Calculated properties

The neutral V(Cu) defect (site 1 of 3) in tetragonal InCu4Sr2Ge3 (P-4m2, tetragonal) (calculated in a cell of 30 atoms) was studied in AM05, where its density of electronic states g(E) within roughly 0.4 eV on either side of the Fermi level equals 0.463 states/eV per atom.
tetragonal ZnCaBa (P4/nmm, tetragonal) was studied in HSE06, where its density of electronic states g(E) within roughly 0.2 eV on either side of the Fermi level equals 0.813 states/eV per atom.
Within PBEsol, the Rb(Ba) defect (site 1 of 2) in 6H-barium ruthenate (P63/mmc, hexagonal) (1-in-6 replacement) is found to have an energy of substitution of 3.04 eV.
rhombohedral cobalt sesquiselenide (R-3c, rhombohedral) was studied in LDA, where its computed energy gap equals 0.00 eV.
Mn substituting for Sn in rutile SnO2 (P42/mnm) (1 in 8) was studied in r²SCAN+rVV10, where its computed max. energy gap near EF equals 1.591 eV and its computed highest occupied to lowest unoccupied eigenvalue gap equals 1.591 eV. Experiment gives undoped SnO2 (P42/mnm) a band gap of 3.5 eV (approximate).
The (100) surface of CsAc2F7 (Cmmm) (11.6 Å film) was studied in r²SCAN, where its surface energy equals 0.39 J/m^2.
A (0 1 0)-oriented surface of orthorhombic PtMoHf2Si2 (Pmc21, orthorhombic) (15.4 Å thick film) was studied in SCAN+rVV10, where its electron work function equals 4.39 eV.
Within r²SCAN+SOC, the (100) surface of Sc2Pt5Zn (Pbam) (5.6 Å film) is found to have a density of electronic states g(E) within roughly 0.2 eV on either side of the Fermi level of 0.401 states/eV per atom.
Within TM, the Sr(Mo) defect in molybdenum (3.12% Sr-doped) is found to have a density of electronic states g(E) within roughly 0.4 eV on either side of the Fermi level of 0.616 states/eV per atom.
Within PBEsol, a (1 1 0)-oriented surface of tetragonal Al3Co2Rh (P4/mmm, tetragonal) (4.1 Å thick film) is found to have an electron work function of 4.78 eV.
The Ga(Ge) defect (next to 6 Pd and 3 Pt) in trigonal PtPdGe (P31m, trigonal) (1-in-9 replacement) was studied in PBEsol, where its density of electronic states g(E) within roughly 0.4 eV on either side of the Fermi level equals 0.271 states/eV per atom.
The S(O) defect in tetragonal ruthenium(IV) oxide (P42/mnm, tetragonal) (1-in-16 replacement) was studied in MACE-MPA-0 (machine-learned potential), where its energy of substitution equals 2.00 eV.
Within HSEsol, the (11-20) surface of CoNi3 (P-6m2) (6.1 Å film) (remark: doubtful: it includes the strain energy of another functional's geometry) is found to have a surface energy of 1.90 J/m^2.
The neutral V(Ru) defect in tetragonal Sn2Ru2Mg (P4/mbm, tetragonal) (30-atom simulation cell, with respect to the elemental phases) was studied in HSE06 (remark: doubtful: it includes the strain energy of another functional's geometry), where its E_form equals 0.36 eV.
The N(S) defect (site 1 of 2) in tetragonal Y4CS3 (I4/mmm, tetragonal) (1-in-12 replacement) was studied in r²SCAN, where its density of electronic states g(E) within roughly 0.4 eV on either side of the Fermi level equals 0.260 states/eV per atom.
Within LDA, Ni substituting for Fe (site 2 of 2) in Fe2CoPt3 (P4/mmm) (12.5% Ni) is found to have a density of electronic states g(E) within roughly 0.4 eV on either side of the Fermi level of 1.113 states/eV per atom, a spin polarization around the Fermi energy of -40.55 %, a total spin moment ms of the cell of 32.09 μ_B and a largest on-site spin moment of 2.988 μ_B.
tetragonal ZnAu2Ca2 (P4/mbm, tetragonal) was studied in r²SCAN, where its lattice constant a equals 7.422 Å, its c equals 4.234 Å, its density ρ equals 7.682 g/cc, its average nearest-neighbour interatomic distance equals 2.894 Å and its shortest interatomic distance d_min equals 2.860 Å.
The Hf(La) defect in orthorhombic CuLaO3 (Ama2, orthorhombic) (1-in-6 replacement) was studied in MACE-MPA-0 (machine-learned potential), where its energy of substitution equals -0.95 eV.
Within SOGGA, InAl3N2P2 (P3m1) is found to have a density of electronic states g(E) within roughly 0.2 eV on either side of the Fermi level of 0.104 states/eV per atom.
Within PBEsol, the (110) surface of Fe3GaAl2 (P4/mmm) (8.1 Å film) is found to have an electron work function of 4.65 eV.
Within PBEsol, the neutral V(Cu) defect (site 3 of 3) in orthorhombic AlCu3Ni4 (Pmm2, orthorhombic) (calculated in a cell of 32 atoms) is found to have a density of electronic states g(E) within roughly 0.4 eV on either side of the Fermi level of 0.840 states/eV per atom.
Gd substituting for Ta in Ba2BiTaO6 (R-3) (1 in 4) was studied in PBEsol (remark: doubtful), where its total spin moment ms of the cell equals 5.048 μ_B.
Within HSE06, the Te(I) defect (5-fold site) in orthorhombic MgLi2I4 (Cmmm, orthorhombic) (1-in-16 replacement) is found to have a computed max. energy gap near EF of 2.522 eV, a computed highest occupied to lowest unoccupied eigenvalue gap of 1.168 eV, a total spin moment ms of the cell of 1 μ_B and a largest on-site spin moment of 0.497 μ_B.
Within PBEsol, SnTaNbO6 (Cm) is found to have a ΔHf of -2.44 eV per atom.
Within r²SCAN, monoclinic AlIn2PSbAs (Pm, monoclinic) is found to have a density ρ of 4.847 g/cc, an average nearest-neighbour interatomic distance of 2.537 Å, a lattice constant a of 7.405 Å, a lattice constant b of 4.278 Å, a c of 10.48 Å and a β (conventional cell) of 90.07 deg.
Within optB88-vdW, a (10-10)-oriented surface of trigonal Nb2Ta6Ti (P-3m1, trigonal) (8.0 Å thick film) is found to have an electron work function of 4.18 eV.
Within PET-OMAD-S (machine-learned potential), tetragonal Ga2Ca4N (I41/amd, tetragonal) is found to have a Hill shear modulus of 34.51 GPa, a VRH-averaged elastic modulus E of 82.96 GPa, a single-crystal elastic constant C11 of 99.70 GPa, a single-crystal elastic constant C12 of 23.94 GPa, a single-crystal elastic constant C13 of 25.41 GPa and a single-crystal elastic constant C33 of 72.39 GPa.
Within r²SCAN, orthorhombic AuCuRb2I4Br2 (Fmmm, orthorhombic) is found to have a mean atomic volume of 37.2 Å³/atom.
Within r²SCAN+rVV10, PdGeS2Se (C2/m) is found to have a ΔHf of -0.44 eV per atom.
L10 FeNi was studied in PBEsol+DMFT, where its max. long-lived d moment (PM state) equals 2.094 μ_B and its max. instantaneous d moment equals 2.509 μ_B.
Ge substituting for Se in rock-salt MgSe (Fm-3m) (1 in 27) was studied in r²SCAN+D3(BJ) (remark: doubtful), where its energy of substitution equals 4.88 eV.
Within SevenNet-l3i5 (machine-learned potential), the (101) surface of Sr5AgZn4 (P4/mmm) (11.2 Å film) is found to have a surface energy of 0.39 J/m^2.